DFT results

GaNi2Ta (P4/mmm), constrained to the VNi2Ga lattice by HSE06 hybrid DFT -> calculated band gap 0.00 eV
Ba2ZnO2I2 (C2/m), on the lattice of Sr2ZnO2I2 by HSE06 hybrid DFT -> calculated band gap 4.86 eV